DFT results

amorphous InGaZnO4 generated with a cooling rate of 270 K/ps, In atom (bonded to 6 O at 2.06 to 2.38 Å), quenched sample no. 1, free of defects by LAK on r²SCAN geometries (remark: such values missed their lab check, which had only other elements; a learned potential made the glass) => quadrupole coupling C_Q of ¹¹⁵In -188 MHz
dissociative electron ionisation of an isolated Rh(SiH3)(CO)4 molecule into Rh(CO)4⁺, neutral SiH3 and 2 outgoing electrons by PBE0-D3(BJ)//ωB97X-D3(BJ) (remark: not checked against measurements) => thermochemical threshold energy at 0 K 9.29 eV
Cl at the coincidence interface of Ru(0001) with Al-terminated α-Al2O3(0001), lowest-energy site, one solute atom per 0.76 nm², 3:1 surface unit cell match, twist angle 30°, Al2O3 strain -1.6% and -1.6% by r2SCAN (remark: an idealized interface, with no sites tried inside the Al2O3; a lower structure may exist) => shortest Cl-Ru distance from the solute 2.40 Å, shortest Cl-O distance from the solute 2.63 Å, shortest Cl-Al distance from the solute 2.80 Å, Bader charge of the Cl solute -0.52 e, Hirshfeld magnetic moment of the Cl solute 0.00 μB, Voronoi volume of the Cl solute 14.1 Å³
SiGe (space group F-43m) doped with 3.7×10²⁰ cm⁻³ Sn occupying 1.56% of the Si sublattice, chemically ordered alloy, periodic neutral impurities, r2SCAN lattice of the undoped host, spin-orbit coupling neglected by HSE06 on r²SCAN geometries (remark: not checked against measurements) => dopant scattering potential for electrons (rms matrix element times cell volume, between states 0.57 Å⁻¹ apart and 0.04 eV from the band edge) 18 eV Å³
α-aluminum oxide [R-3c], C_O–C_Al center, charge -3, C1 symmetry, local vibrational mode: the only one, mainly a stretch of C-C by r2SCAN (remark: its lab check passed, but had no case like this) => harmonic wavenumber 1929 cm-1, harmonic wavenumber (¹³C in place of ¹²C at both of the defect's C) 1853 cm-1
wurtzite Al0.67Sc0.33N(0001) sandwiched between short-circuited W-terminated WN(0001) electrodes, thickness 8 cation layers, zigzag-chain ordering of the minority cation, WN in the NiAs structure strained to the film's in-plane lattice, single domain, abrupt interfaces by PBEsol in Quantum ESPRESSO on r²SCAN+rVV10 geometries (remark: the same calculation in HSE06 missed its lab check) => electron barrier (interface that the polarization points away from) 0.42 eV, electron barrier (interface that the polarization points toward) 1.27 eV, hole barrier (interface that the polarization points away from) 2.45 eV, hole barrier (interface that the polarization points toward) 1.60 eV
quartz (silicon dioxide) [P3221], Sc_Si, charge 0, spin 1/2, about C1 symmetry, nucleus: Sc with 4 O at 1.89 to 2.11 Å, part of the defect, 2.11 Å from the atom with the most spin by HSE06 (remark: transition-metal guests' couplings missed their lab check; HSE06, which gave the structure, may spread the hole too far) => principal ⁴⁵Sc hyperfine value (smallest in size) -19.8 MHz, principal ⁴⁵Sc hyperfine value (middle in size) -20.2 MHz, principal ⁴⁵Sc hyperfine value (largest in size) -20.6 MHz, core-polarization part of the isotropic ⁴⁵Sc hyperfine coupling 2.27 MHz
gaseous NbBr5 in the saturated vapor over solid Nb2Br10, molecular crystal, space group P-1, 1 formula unit per primitive cell by r²SCAN+rVV10//rev-vdW-DF2 (remark: the same calculation in rev-vdW-DF2 missed its lab check on differences between like compounds; melting and decomposition are ignored) => mole fraction (at the temperature where the vapor pressure is 1 Torr) 1
amorphous SiCN:H with a hydrogen content of 21 at.% (simulation cell Si46N32C26H28), reaction Si-H + NH3 → Si-NH2 + H2 of one molecule with one Si-H bond, single typical site, bond length 1.48 Å, target Si coordination: 1 H, 1 N, 2 C, leaving H coordination: 1 Si by r²SCAN+rVV10 (remark: not checked against measurements; the glass is a bond-switching model; this glass's gap and easiest reactions may be those of defects) => energy of the molecule beside the bond before it reacts (relative to the free gas and the empty glass) -0.41 eV
amorphous In-Zn oxide (In:Zn = 1:3), O atom (bonded to 1 In and 3 Zn at 1.94 to 2.18 Å), defect-free, quenched sample 1 by r²SCAN with semicore states (remark: such values missed their lab check; a learned potential made the glass) => quadrupole coupling C_Q of ¹⁷O 3.30 MHz
•Si≡O_3 centre near the Si(001)/SiO2 interface (model 4), 3.8 Å into the amorphous SiO2 from interface 1, total charge 0, reaction: Si• + H2 → Si-H + H by HSE06 (remark: one path at one site in one model; this method missed its lab check) => forward barrier 0.41 eV, reverse barrier 0.16 eV, reaction energy (final less initial state) 0.24 eV
uncovered (0001) face of ruthenium, C atom (in CO; bonded to O, and to Ru of the surface) of reacted CoCp(CO)2 (split into C6H5CoO (on Ru) and CO (on Ru)), surface coverage 0.99 nm⁻² by r²SCAN ΔSCF on r²SCAN+rVV10 geometries (remark: not checked against measurements; other products may be lower) => core-level C 1s binding-energy shift (relative to C bonded to O and Co in gaseous CoCp(CO)2, after adding the adsorbate-free surface's work function) -2.15 eV, initial-state part of the C 1s shift (relative to C bonded to O and Co in gaseous CoCp(CO)2, after adding the adsorbate-free surface's work function) 0.69 eV, final-state (screening) part of the C 1s shift (relative to C bonded to O and Co in gaseous CoCp(CO)2, after adding the adsorbate-free surface's work function) -2.84 eV